Calculated properties

compound & symmetry & case & functional & remark & result \\
\hline
Bi4Se2S & R-3m & neutral Bi-on-Se antisite, 28-atom cell, from the pure elements & r2SCAN+D3(BJ) & - & E_f 0.98 eV \\
trigonal SrCa2O3 & #164 & - & MACE-MPA-0+D3(BJ) (machine-learned potential) & - & frequency of the lowest Γ-point optical mode (negative values denote imaginary frequencies) 121.0 cm^-1 \\
(11-20)-oriented trigonal Ga2Al2NP3 surface & #156 & t_film = 7.3 Å & SCAN+rVV10 & - & electron affinity (EA) 3.76 eV \\
tetragonal ZrTiNbN3 & #107 & neutral Nb vacancy, 30-atom supercell & GGA-PBEsol & - & mean density of states in a window of roughly ±0.4 eV centred on E_F 0.325 states/eV per atom \\
hexagonal WMo3S4Se4 & #187 & neutral antisite Se on the Mo sublattice (next to 6 S), 36-atom supercell & TM & doubtful & M_tot per cell 0.115 μB; largest atomic spin magnetic moment 0.042 μB \\
Cu2NiPd4 & C2/m & - & BEEF-vdW & - & mean density of states in a window of roughly ±0.4 eV centred on E_F 1.100 states/eV per atom; spin polarization near the Fermi level -31.37 %; largest atomic spin magnetic moment 0.755 μB \\
tetragonal KAgF4 & #140 & neutral Ag vacancy, 24-atom supercell & GGA-PBEsol & - & mean outward displacement of first-shell atoms from the defect site 0.157 Å; largest displacement of a host atom 0.672 Å \\
(100)-oriented monoclinic In3Al2AsSb4 surface & #5 & t_film = 9.9 Å & GGA-PBEsol & - & electron affinity (EA) 3.99 eV \\